compound, space group, case, functional, remark, m_e* [m0]
GeSi15, #38, +0.5% (010) biaxial strain, revTPSS, doubtful, 0.26
BN, F-43m, at 3 GPa, MS2, -, 0.37